Computed values

Q: What does PBE+D3(BJ) give for Cl4 Mg1 Zn1 in P2/m, monoclinic (with the lattice vectors of MgCdCl₄)?
A: The theoretical VBM–CBM gap is 3.9 eV.

Experimentally, F2 Ge1 (P212121) has a formation enthalpy of -157.3 kcal/mol, or -2.274 eV/atom (single crystal, 298 K, fluorine bomb calorimetry).
Task: estimate the SCAN result for F2 Ge1 in P2₁2₁2₁, orthorhombic (remark: doubtful: it includes the strain energy of another functional's geometry).
Answer: formation energy from the elements -2.2 eV/atom